* Ag3CrO4Cl (P4/nmm): r²SCAN effective mass of holes in the a–b plane 11 m0, c-axis hole effective mass 0.54 m0
* BaCoAs₂O₈ (R3̄, No. 148): r2SCAN+U effective mass of holes in the a–b plane 9.3 m0, c-axis hole effective mass 48 m0
* CuNaKP (P2₁/m, No. 11): r²SCAN hole eff. mass (b direction) 0.89 m0, c-axis hole effective mass 1.8 m0, effective hole mass m_h along the reciprocal axis a* 4.4 m0
* Gd₂Si₄CN₆ (P2₁/c, No. 14): r²SCAN hole effective mass along a 1.8 m0, hole eff. mass (b direction) 2.1 m0, hole effective mass perpendicular to the ab plane 20 m0
* Al₂MgSi₆O₁₆ (P1, No. 1): r²SCAN hole effective mass at 2° from the normal to the ac plane 7.0 m0, hole effective mass along a 14 m0
* Cs2La4Cu4S9 (C2/m): r2SCAN+rVV10 hole effective mass along a 0.95 m0, hole eff. mass (b direction) 1.5 m0
* Fe₂SrBa₃O₉ (P3̄m1, No. 164): r2SCAN+U effective mass of holes in the a–b plane 2.5 m0
* AgPuF6 (P-31c): r²SCAN effective mass of holes in the a–b plane 20 m0, c-axis hole effective mass 5.8 m0
* UNaBr₆ (C2, No. 5): r2SCAN+U hole eff. mass (b direction) 2.2 m0, hole effective mass m_h* at 6° to the [101] axis 2.4 m0, hole effective mass m_h* at 6° to the [101̄] axis 22 m0
* Ca4HfN4 (P-1): r²SCAN hole effective mass m_h* at 12° to the [11̄0] axis 1.6 m0, hole effective mass m_h* at 5° to the [110] axis 2.7 m0, effective mass of holes at 11° to the ab-plane normal 9.0 m0
* OsOCl₃ (P4₂/mnm, No. 136): r2SCAN+rVV10 effective mass of holes in the a–b plane 33 m0, c-axis hole effective mass 0.41 m0
* α-tetraphosphorus tetrasulfide: r2SCAN+rVV10 m* of holes at 10° from the a-axis 0.83 m0, hole eff. mass (b direction) 1.3 m0, effective mass of holes at 10° to the ab-plane normal 3.2 m0